Simulation summary

formula & space group & theory & result \\
\hline
tetragonal In$_{2}$MgTe$_{4}$ & No. 111 & hybrid DFT (HSE06) & calculated E$_{g}$ (direct) 1.62 eV; calculated band gap in the presence of spin-orbit coupling 1.34 eV; calculated lowest direct bandgap including spin-orbit interaction 1.34 eV \\
monoclinic Co$_{5}$V$_{2}$O$_{12}$H$_{4}$ & No. 12 & r2SCAN+U & number of electrons in occupied 1s states per H atom 0.3; centroid of the occupied H 1s PDOS (E$_{VBM}$ = 0) -6.88 eV \\
cubic PaRb$_{2}$I$_{6}$ & No. 225 & r2SCAN+rVV10 & net magnetization 0.00 Bohr magnetons per atom \\
monoclinic V$_{3}$Ti$_{2}$C$_{4}$ & No. 12 & DFT (r2SCAN) & mean interband ε″ (800–2500 nm) 37 \\